We ran GLLB-SC on Ga5Al3Te3Se5 (P3m1) (at 0.5 GPa) and found that its directionally averaged hole effective mass (harmonic mean) is 0.299 m_e. We ran r²SCAN+rVV10 on NbCrBa2O6 (No. 225) (+1.6% axial strain along [111] at fixed cross-section) (remark: not the ground state; doubtful) and found that its directionally averaged hole effective mass (harmonic mean) is 2.913 m_e. When Mg4Se2I3Br (No. 8) is calculated with PBEsol+D3, the directionally averaged hole effective mass (harmonic mean) is 0.525 m_e. When ZrSiC2 (No. 160) is calculated with DFT-r2SCAN (remark: doubtful), the directionally averaged hole effective mass (harmonic mean) is 2.565 m_e. When K2GeBr3Cl2I (No. 8) is calculated with DFT-HSE06 (remark: doubtful), the directionally averaged hole effective mass (harmonic mean) is 1.711 m_e. When Pb2ZrTiO6 (lead zirconate titanate 50/50) (No. 25) (-1.5% biaxial strain parallel to (001)) is calculated with DFT (LDA) (remark: doubtful), the directionally averaged hole effective mass (harmonic mean) is 0.476 m_e. When K2Ti4O9 (C2/m) (at 12 GPa) is calculated with DFT-HSE06 (remark: doubtful), the directionally averaged hole effective mass (harmonic mean) is 5.408 m_e. We ran rVV10 on C6H11NSe5 (P1) (remark: doubtful) and found that its directionally averaged hole effective mass (harmonic mean) is 2.833 m_e. When BeMg3N2O (No. 123) is calculated with HISS (remark: doubtful), the directionally averaged hole effective mass (harmonic mean) is 1.095 m_e. We ran DFT-PBEsol on SnZr5N8 (No. 216) (remark: doubtful) and found that its directionally averaged hole effective mass (harmonic mean) is 0.637 m_e. When BAlN2 (No. 29) (-1.5% biaxial strain parallel to (001)) is calculated with DFT-r2SCAN, the directionally averaged hole effective mass (harmonic mean) is 0.628 m_e, the energy difference ΔE with respect to the unstrained lattice is 7.536 meV atom⁻¹ and the mean in-plane normal stress in the tension-positive convention is -10.15 GPa. When Ga3In2P4As (No. 8) (under 2 GPa) is calculated with vdW-DF-cx, the directionally averaged hole effective mass (harmonic mean) is 0.172 m_e. When GeSi13 (No. 8) (+1.6% [010] uniaxial strain) is calculated with GFN1-xTB (tight binding) (remark: doubtful: the gap is so narrow that the bands may be inverted), the directionally averaged hole effective mass (harmonic mean) is 0.290 m_e. When GaLiSTe (No. 9) is calculated with WC (remark: doubtful), the directionally averaged hole effective mass (harmonic mean) is 0.696 m_e. When CdCu2SiSe2Te2 (No. 5) is calculated with DFT-r2SCAN, the directionally averaged hole effective mass (harmonic mean) is 0.226 m_e and the median of the energy distribution of optical transitions is 4.001 eV. We ran r²SCAN+D3(BJ)+SOC on ZnRbP (No. 187) and found that its directionally averaged hole effective mass (harmonic mean) is 0.261 m_e. When β-vanadia (-1% biaxial strain parallel to (001)) is calculated with r²SCAN+D3(BJ) (remark: doubtful), the directionally averaged hole effective mass (harmonic mean) is 2.555 m_e. When AgBC4N4 (P-43m) (at 6 GPa) is calculated with DFT-HSE06 (remark: doubtful), the directionally averaged hole effective mass (harmonic mean) is 3.491 m_e. When Ti3Pt3Ge2Si (Imm2) (-0.8% biaxial strain in the (001) plane) is calculated with DFT-r2SCAN, the directionally averaged hole effective mass (harmonic mean) is 0.653 m_e, the energy difference ΔE with respect to the unstrained lattice is 1.560 meV atom⁻¹ and the mean in-plane normal stress in the tension-positive convention is -1.671 GPa. When ScYLi2Se4 (No. 10) is calculated with DFT-PBEsol, the directionally averaged hole effective mass (harmonic mean) is 0.536 m_e, the Voigt–Reuss–Hill shear modulus is 31.11 GPa, the isotropic Young's modulus in the Voigt–Reuss–Hill (VRH) scheme is 76.94 GPa, the Poisson's ratio (Hill) is 0.237 and the polycrystalline longitudinal sound velocity is 4.445 km s⁻¹. When Ti4Rh4Sb3As (P-43m) is calculated with LAK, the directionally averaged hole effective mass (harmonic mean) is 0.609 m_e. When C4Cl6 (C2/m) (at 1.5 GPa) is calculated with DFT (LDA), the directionally averaged hole effective mass (harmonic mean) is 1.901 m_e. When HfH2S2 (C2/m) (on the lattice of HfH2Se2) is calculated with r²SCAN+D3(BJ) (remark: doubtful), the directionally averaged hole effective mass (harmonic mean) is 0.431 m_e and the Poisson's ratio (Hill) is 0.124. We ran DFT-PBEsol on InAuMg2S4 (No. 121) and found that its directionally averaged hole effective mass (harmonic mean) is 0.440 m_e.